DFT results

orthorhombic AlAg₂Sc₃ (Cmmm) by r²SCAN -> optical absorption per unit volume of a small spherical particle in water between 400 and 700 nm 22 μm²/μm³, optical absorption per unit volume of a small spherical particle in water between 700 and 1350 nm 7.6 μm²/μm³
tetragonal Ga₂ScY₂ (P4/mbm) by r²SCAN -> optical absorption per unit volume of a small spherical particle in water between 400 and 700 nm 24 μm²/μm³, optical absorption per unit volume of a small spherical particle in water between 700 and 1350 nm 5.1 μm²/μm³
hexagonal Ni₂SrSi (P6₃/mmc) by r²SCAN -> optical absorption per unit volume of a small spherical particle in water between 400 and 700 nm 27 μm²/μm³, optical absorption per unit volume of a small spherical particle in water between 700 and 1350 nm 6.4 μm²/μm³
orthorhombic ordered VW₀.₇₅Mo₀.₂₅ (Pmmm) by r²SCAN -> optical absorption per unit volume of a small spherical particle in water between 400 and 700 nm 11 μm²/μm³, optical absorption per unit volume of a small spherical particle in water between 700 and 1350 nm 4.6 μm²/μm³
TaNbWMn (F-43m) by r²SCAN -> optical absorption per unit volume of a small spherical particle in water between 400 and 700 nm 8.9 μm²/μm³, optical absorption per unit volume of a small spherical particle in water between 700 and 1350 nm 4.4 μm²/μm³
cubic InSc₃S (Pm3̄m) by r²SCAN -> optical absorption per unit volume of a small spherical particle in water between 400 and 700 nm 17 μm²/μm³, optical absorption per unit volume of a small spherical particle in water between 700 and 1350 nm 3.4 μm²/μm³
rhombohedral CrSeS (R3m) by r2SCAN+rVV10 -> optical absorption per unit volume of a small spherical particle in water between 400 and 700 nm 13 μm²/μm³, optical absorption per unit volume of a small spherical particle in water between 700 and 1350 nm 10 μm²/μm³
monoclinic Hf₂Y₂N₃ (C2/m) by r²SCAN -> optical absorption per unit volume of a small spherical particle in water between 400 and 700 nm 24 μm²/μm³, optical absorption per unit volume of a small spherical particle in water between 700 and 1350 nm 7.4 μm²/μm³
orthorhombic RuTa₃B₇ (Cmcm) by r²SCAN -> optical absorption per unit volume of a small spherical particle in water between 400 and 700 nm 13 μm²/μm³, optical absorption per unit volume of a small spherical particle in water between 700 and 1350 nm 3.3 μm²/μm³
ScMg4Ag5 (P4/mmm) by r²SCAN -> optical absorption per unit volume of a small spherical particle in water between 400 and 700 nm 19 μm²/μm³, optical absorption per unit volume of a small spherical particle in water between 700 and 1350 nm 3.4 μm²/μm³
ZrCuAgZn (F-43m) by r²SCAN -> optical absorption per unit volume of a small spherical particle in water between 400 and 700 nm 19 μm²/μm³, optical absorption per unit volume of a small spherical particle in water between 700 and 1350 nm 6.4 μm²/μm³
MnRu3Al2 (Cmmm) by r²SCAN -> optical absorption per unit volume of a small spherical particle in water between 400 and 700 nm 13 μm²/μm³, optical absorption per unit volume of a small spherical particle in water between 700 and 1350 nm 5.2 μm²/μm³
hexagonal Nb₃SrS₆ (P6₃/mcm) by r²SCAN -> optical absorption per unit volume of a small spherical particle in water between 400 and 700 nm 6.8 μm²/μm³, optical absorption per unit volume of a small spherical particle in water between 700 and 1350 nm 0.44 μm²/μm³
orthorhombic BiRhBaSb (Cmcm) by r2SCAN+rVV10 -> optical absorption per unit volume of a small spherical particle in water between 400 and 700 nm 21 μm²/μm³, optical absorption per unit volume of a small spherical particle in water between 700 and 1350 nm 8.3 μm²/μm³
tetragonal AlRu₅Sc₂B₂ (P4/mbm) by r²SCAN -> optical absorption per unit volume of a small spherical particle in water between 400 and 700 nm 14 μm²/μm³, optical absorption per unit volume of a small spherical particle in water between 700 and 1350 nm 7.2 μm²/μm³
orthorhombic Mg₂Y₃C (Cmmm) by r²SCAN -> optical absorption per unit volume of a small spherical particle in water between 400 and 700 nm 24 μm²/μm³, optical absorption per unit volume of a small spherical particle in water between 700 and 1350 nm 6.3 μm²/μm³
orthorhombic Al₄Rh₂Sc₅ (Pbam) by r²SCAN -> optical absorption per unit volume of a small spherical particle in water between 400 and 700 nm 16 μm²/μm³, optical absorption per unit volume of a small spherical particle in water between 700 and 1350 nm 5.7 μm²/μm³
orthorhombic In₂Au₅Ca (Immm) by r²SCAN -> optical absorption per unit volume of a small spherical particle in water between 400 and 700 nm 21 μm²/μm³, optical absorption per unit volume of a small spherical particle in water between 700 and 1350 nm 3.4 μm²/μm³
tetragonal GaPd₃Sr₂Ge₄ (P4̄m2) by r²SCAN -> optical absorption per unit volume of a small spherical particle in water between 400 and 700 nm 26 μm²/μm³, optical absorption per unit volume of a small spherical particle in water between 700 and 1350 nm 6.0 μm²/μm³
Ba2Rh6SnAs (R-3) by r²SCAN -> optical absorption per unit volume of a small spherical particle in water between 400 and 700 nm 16 μm²/μm³, optical absorption per unit volume of a small spherical particle in water between 700 and 1350 nm 4.2 μm²/μm³
orthorhombic AlPdHf (Pnma) by r²SCAN -> optical absorption per unit volume of a small spherical particle in water between 400 and 700 nm 20 μm²/μm³, optical absorption per unit volume of a small spherical particle in water between 700 and 1350 nm 5.4 μm²/μm³
trigonal FeMnSi (P3m1) by r²SCAN -> optical absorption per unit volume of a small spherical particle in water between 400 and 700 nm 8.9 μm²/μm³, optical absorption per unit volume of a small spherical particle in water between 700 and 1350 nm 3.2 μm²/μm³
tetragonal Pd₇Zr (I4/mmm) by r²SCAN -> optical absorption per unit volume of a small spherical particle in water between 400 and 700 nm 14 μm²/μm³, optical absorption per unit volume of a small spherical particle in water between 700 and 1350 nm 3.9 μm²/μm³
orthorhombic ZnPt₂PdSc₂ (Ibam) by r²SCAN -> optical absorption per unit volume of a small spherical particle in water between 400 and 700 nm 15 μm²/μm³, optical absorption per unit volume of a small spherical particle in water between 700 and 1350 nm 4.7 μm²/μm³
Cu2Ag2Au3 (Cmmm) by r²SCAN -> optical absorption per unit volume of a small spherical particle in water between 400 and 700 nm 30 μm²/μm³, optical absorption per unit volume of a small spherical particle in water between 700 and 1350 nm 1.7 μm²/μm³
monoclinic SnZnCa₂ (P2₁/m) by r²SCAN -> optical absorption per unit volume of a small spherical particle in water between 400 and 700 nm 21 μm²/μm³, optical absorption per unit volume of a small spherical particle in water between 700 and 1350 nm 3.0 μm²/μm³
Ti2NbIr (Fm-3m) by r²SCAN -> optical absorption per unit volume of a small spherical particle in water between 400 and 700 nm 11 μm²/μm³, optical absorption per unit volume of a small spherical particle in water between 700 and 1350 nm 4.7 μm²/μm³
orthorhombic Ta₃YC₄ (Cmmm) by r²SCAN -> optical absorption per unit volume of a small spherical particle in water between 400 and 700 nm 15 μm²/μm³, optical absorption per unit volume of a small spherical particle in water between 700 and 1350 nm 11 μm²/μm³
tetragonal RhZr₃ (P4/mmm) by r²SCAN -> optical absorption per unit volume of a small spherical particle in water between 400 and 700 nm 16 μm²/μm³, optical absorption per unit volume of a small spherical particle in water between 700 and 1350 nm 4.1 μm²/μm³
ZrAgZn11 (C2/m) by r²SCAN -> optical absorption per unit volume of a small spherical particle in water between 400 and 700 nm 9.8 μm²/μm³, optical absorption per unit volume of a small spherical particle in water between 700 and 1350 nm 4.6 μm²/μm³
monoclinic Sc₇C₅ (C2/m) by r²SCAN -> optical absorption per unit volume of a small spherical particle in water between 400 and 700 nm 12 μm²/μm³, optical absorption per unit volume of a small spherical particle in water between 700 and 1350 nm 3.8 μm²/μm³
orthorhombic Ga₆AgMg (Cmmm) by r²SCAN -> optical absorption per unit volume of a small spherical particle in water between 400 and 700 nm 3.9 μm²/μm³, optical absorption per unit volume of a small spherical particle in water between 700 and 1350 nm 0.89 μm²/μm³